Calculated properties

Task: estimate the r2SCAN+rVV10 result for the reaction Si-O + HF → Si-F + H-O of one molecule with one Si-O bond in densified amorphous SiO2 (at one 1.62 Å bond picked as typical, with the attacked Si bonded to 4 O, and the leaving O to 2 Si at an angle of 139° to the bond, with the molecule beside it, before it reacts) (remark: the glass is a bond-switching model).
Answer: Si–O distance (attacked atom to leaving atom) 1.63 Å, Si···F separation of the attacked centre and the guest molecule's F 4.66 Å, r(F_mol···H_transferred) 0.94 Å and distance of the transferred hydrogen atom from the leaving oxygen atom 3.17 Å